* reaction Ni(CO)4* → Ni(CO)3* + CO* on Ni-terminated δ-Ni2Si(100) (axes b < a < c) precovered with 13.4 Si per nm², 1.05 nm² of surface per periodic cell: rev-vdW-DF2 Ni-C distance in the transition state (breaking bond) 2.62 Å, magnitude of the transition state's imaginary frequency (rigid slab) 20 cm-1, net Bader charge on the adsorbate in the transition state -2.08 e, zero-point correction to the forward barrier -0.02 eV
* reaction Ni(Me-amd)2* → Ni(Me-amd)* + Me-amd* on Al-terminated NiAl(100), Me-amd: N,N'-dimethylacetamidinate: rev-vdW-DF2 Ni-C distance in the transition state (breaking bond) 2.43 Å, magnitude of the transition state's imaginary frequency (rigid slab) 90 cm-1, net Bader charge on the adsorbate in the transition state -4.84 e, zero-point correction to the forward barrier -0.07 eV